cubic carbon (space group Fd-3m), Si_C–V_C, charge +1, spin 1/2, about C2h symmetry, nucleus: C with 4 C at 1.53 to 1.54 Å, 4.44 Å from the atom with the most spin, mean of 4 alike by HSE06 => principal ¹³C hyperfine value (smallest in size) 2.15 MHz, principal ¹³C hyperfine value (middle in size) 2.30 MHz, principal ¹³C hyperfine value (largest in size) 4.81 MHz, core-polarization part of the isotropic ¹³C hyperfine coupling -0.78 MHz